DFT results

Within DFT-r2SCAN, Cu5 Mg3 (Cmmm) is found to have an unscreened Drude plasma energy of 8.19 eV, a minimum Drude plasma frequency over polarization directions of 7.97 eV, a lowest bulk plasmon energy of 11.27 eV, a negative of the ratio of the real to the imaginary part of the permittivity at 633 nm of 1.2, a solar absorptance of an opaque sample of 19 % and a daylight transmittance of a 10 nm film of 30 %.

Within DFT-r2SCAN, Au2 In1 Sr5 (I4/mcm) is found to have an unscreened Drude plasma energy of 2.24 eV, a minimum Drude plasma frequency over polarization directions of 2.01 eV, a lowest bulk plasmon energy of 3.31 eV, an energy width of the transparent range above the plasmon of 0.00 eV, a negative of the ratio of the real to the imaginary part of the permittivity at 633 nm of 0.56 and a solar absorptance of an opaque sample of 38 %.